Crystal	Symmetry	System	Theory	Remark	Result
C$_{10}$H$_{24}$N$_{2}$NiO$_{6}$	C2, monoclinic	pressure: 4 GPa	r²SCAN+rVV10	-	highest spin moment of any atom 1.673 μ_B
Ti$_{2}$MnPd$_{2}$CoAl$_{2}$	P$\bar{4}$m2, tetragonal	-	DFT (r2SCAN)	doubtful	highest spin moment of any atom 1.505 μ_B
CrInF$_{6}$	R$\bar{3}$, rhombohedral	-	WC	-	highest spin moment of any atom 2.695 μ_B; MCA energy (positive for easy-axis anisotropy) -0.003 meV/atom; K$_{MCA}$ (> 0 for an easy axis) -0.038 MJ/m³; M$_{orb}$ for the most magnetic atomic species -0.046 μ_B
CdMoF6	R-3	-	DFT (PBEsol)	-	highest spin moment of any atom 1.645 μ_B
hexagonal Gd$_{2}$O$_{3}$	-	(10$\bar{1}$0) biaxial strain, ε = +0.5%	SOGGA11	-	highest spin moment of any atom 6.780 μ_B; ΔE vs. the undeformed cell 0.055 meV/atom; average of the two in-plane principal stresses (tension taken as positive) 0.361 GPa
C$_{36}$H$_{22}$Br$_{3}$N$_{10}$	P$\bar{1}$, triclinic	pressure: 0.5 GPa	MS-PBEl	-	highest spin moment of any atom 0.099 μ_B
murdochite-type Mg$_{6}$MnO$_{8}$	-	[001] axis strained uniaxially by +0.5%	vdW-DF-C09	-	highest spin moment of any atom 2.733 μ_B
CsRbCdNiF6	F-43m	spins alternating (111) planes	DFT (r2SCAN)	-	highest spin moment of any atom 1.757 μ_B; total energy relative to the FM-initialised calculation -3.75 meV per Ni atom
Sr$_{2}$RuFeO$_{6}$	C2/m, monoclinic	[100] axis strained uniaxially by +0.5%	hybrid DFT (HSE06)	-	highest spin moment of any atom 4.146 μ_B; ΔE vs. the undeformed cell 0.233 meV/atom; longitudinal stress in uniaxial tension (+) or compression (−) 1.244 GPa
Th3P4-type Sm$_{3}$S$_{4}$	-	-	DFT (PBEsol)	-	highest spin moment of any atom 5.356 μ_B
K$_{2}$VCl$_{3}$F	Immm, orthorhombic	ferromagnetic configuration	hybrid DFT (HSE06)	-	highest spin moment of any atom 2.673 μ_B
melilite-type Sr$_{2}$MnGe$_{2}$OS$_{6}$	-	ferromagnetic configuration	LDA+U	-	highest spin moment of any atom 4.466 μ_B
Ca$_{2}$ScFe$_{3}$O$_{8}$	Cm, monoclinic	in the unit cell of Ca$_{2}$ScIn$_{3}$O$_{8}$	DFT (r2SCAN)	-	highest spin moment of any atom 4.055 μ_B
CoP$_{2}$O$_{6}$	P$\bar{3}$1m, trigonal	-	B1WC	not the ground state	highest spin moment of any atom 2.730 μ_B
HMnOI	Pmc2$_{1}$, orthorhombic	-	DSH	-	highest spin moment of any atom 4.681 μ_B
LiLa$_{2}$FeO$_{6}$	R$\bar{3}$, rhombohedral	(11$\bar{2}$0) biaxial strain, ε = -3%	r²SCAN+rVV10	not the ground state	highest spin moment of any atom 2.407 μ_B; ΔE vs. the undeformed cell 18.34 meV/atom; average of the two in-plane principal stresses (tension taken as positive) -9.465 GPa